Calculated properties

YPdCdGe2 (#119) by BEEF-vdW → enthalpy of formation -0.48 eV atom⁻¹